luzonite Ga0.75Al0.25As (P-43m), magnesium in an interstitial position (Mg_{i}), alloy with ordered site occupancies by HSE06 (remark: a lower state may be missing; the guest may have taken a host atom's site; this method missed its lab check) → transition level above valence band (+2/0) 1.17 eV, transition level below conduction band (+2/0) 0.50 eV